crystal & case & theory & remark & result \\
\hline
bare silicon (100) with p(2×2) dimer buckling & one impact of a neutral 15 eV Ar atom, incident along the normal, aimed at a point 0.1 Å from the middle of the widest gap between the top atoms, on a line that passes 2.00 Å from Si 1.4 Å below the top and 0.10 Å from Si 2.7 Å below the top, slab at 0 K, depths below the host's highest atom, negative above it & r2SCAN molecular dynamics & one trajectory, not a mean & projectile dNN (t = 87.7 fs) 2.85 angstrom; projectile dNN (t = 212.7 fs) 3.09 angstrom; projectile dNN (t = 338.7 fs) 2.92 angstrom; projectile dNN (t = 464.7 fs) 3.54 angstrom; projectile dNN (t = 587.7 fs) 4.13 angstrom \\
bare Pt(111) & one impact of a neutral 6.8 eV Xe atom, incident at 30° from the normal, on a line that passes 0.83 Å from Pt at the top and 1.94 Å from Pt at the top, slab at 0 K, depths below the host's highest atom, negative above it & r2SCAN molecular dynamics & one trajectory, not a mean & projectile dNN (t = 1.3 fs) 4.47 angstrom; projectile dNN (t = 24 fs) 3.87 angstrom; projectile dNN (t = 44.4 fs) 3.38 angstrom; projectile dNN (t = 65.1 fs) 2.83 angstrom; projectile dNN (t = 87.2 fs) 2.26 angstrom; projectile dNN (t = 103.4 fs) 2.11 angstrom \\